crystal, space group, theory, remark, result
KV₂O₅, "Pmmn, #59", DFT (PBE), doubtful: it includes the strain energy of another functional's geometry, E_form -2.4 eV per atom
BiSbSeTe₂, "R3m, #160", MACE-MPA-0+D3(BJ) (machine-learned potential), -, atomic volume 31 A^3/atom